First-principles data

[r²SCAN+rVV10] bare, distorted (100) surface of cubic TaN, Si atom (in H4NSi2; bonded to H and N, and to 2 N of the surface) of reacted trisilylamine (split into SiH2 (on N and Ta), 3 × H (on Ta) and H4NSi2 (on N and Ta)), adsorbed at a surface density of 0.65 × 10¹⁴ per cm² (remark: the thin slab distorts; the surface is metastable, as it has a lower form; other products may be lower): bonded Si–H distance = 1.47 Å, bonded Si–N distance = 1.71 Å, shortest adsorbate–surface Si–N distance = 1.74 Å, maximum bond length r_max(Si–N_surf) = 1.80 Å, height along the surface normal, measured from the adsorbate-free slab's topmost heavy atom = 1.6 Å